| Formula | Symmetry | System | Method | Remark | Top optical phonon [cm-1] |
|---|---|---|---|---|---|
| TiPtS2Se2 | P-3m1 | at 6 GPa | r2SCAN+D3(BJ) | without LO-TO splitting | 364 |
| hexagonal Ag-Sn compound Ag5Sn | #189 | (0001) biaxial strain, ε = +2% | r2SCAN | without LO-TO splitting | 155 |
| rhombohedral magnesium zirconium nitride MgZrN2 | #166 | (0001) biaxial strain, ε = -1% | PBEsol | without LO-TO splitting | 638 |
| rhombohedral rubidium chromium fluoride RbCrF6 | #148 | (0001) biaxial strain, ε = -1.2% | MACE-MPA-0 (machine-learned potential) | doubtful; without LO-TO splitting | 570 |